First-principles data

According to r2SCAN+rVV10 with HSE06 band edges, orthorhombic BaPdS2 (110) with a zircon-type tantalum borate (100) overlayer has a ΔE_v (film relative to the substrate) of -4.21 eV and a ΔE_c (film relative to the substrate) of -0.122 eV. At the r2SCAN+rVV10 with HSE06 band edges level, tetragonal copper indium diselenide (101) with a hexagonal silicon nitride (11-20) overlayer shows a ΔE_v (film relative to the substrate) of -1.75 eV and a ΔE_c (film relative to the substrate) of 3.30 eV. According to r2SCAN+rVV10 with HSE06 band edges, orthorhombic barium metasilicate (001) with a tetragonal Sr4P2O (101) overlayer has a ΔE_v (film relative to the substrate) of 4.01 eV and a ΔE_c (film relative to the substrate) of -0.545 eV. According to r2SCAN+rVV10 with HSE06 band edges, cubic rubidium hydride (110) with an orthorhombic indium vanadate (001) overlayer, fit 2 has a ΔE_v (film relative to the substrate) of -2.47 eV and a ΔE_c (film relative to the substrate) of -1.73 eV. At the r2SCAN+rVV10 level, Pm-3m LaB6(111) on P63mc MoN(11-20) shows a work of separation of 2.73 J/m², a shortest interfacial contact distance of 1.53 angstrom and a contact potential difference V_CPD of -0.172 eV. According to r²SCAN, Al3Co2Fe3 (R3m) has a mass density of 6.58 g/cm^3, an energy relative to competing phases of 112 meV/atom, an E_coh of 4.53 eV atom⁻¹ and a D(E_F) of 0.31 per eV per atom. According to r²SCAN, amorphous Si0.7P0.3O1.84N0.2 on GaN (remark: a learned potential made the glass) has an insulator mass density ρ of 2.26 g/cm^3 and an ε_inf (insulator) of 2.24. At the r2SCAN+rVV10 level, barium fluoride (110) (fluorite structure) covered by niobium (110) shows an equilibrium interface separation d_eq of 2.22 angstrom. At the r²SCAN level, the (10-14) surface of MnNi3Ge2 (P63/mmc) shows a surface formation energy of 1.33 J/m². According to r2SCAN+rVV10, a film of hexagonal BaAgSb (11-20) on trigonal CaMg2Sb2 (0001) has a work of separation of 0.889 J/m², a shortest interfacial contact distance of 2.79 angstrom and an interface dipole barrier of -0.000550 eV. According to r2SCAN+rVV10 with HSE06 band edges, hexagonal LaCu2 (10-11)/orthorhombic AlInN2 (010) [wurtzite (10-10)] (remark: this method failed a lab check: a barrier's change between two metals on one substrate) has a Schottky barrier height for electrons of 0.621 eV and a Schottky barrier height for holes of 1.89 eV. At the r2SCAN+rVV10 with HSE06 band edges level, C2/m Al2O3(100) on F-43m InP(110) shows a ΔE_v (film relative to the substrate) of -2.17 eV and a ΔE_c (film relative to the substrate) of 3.09 eV.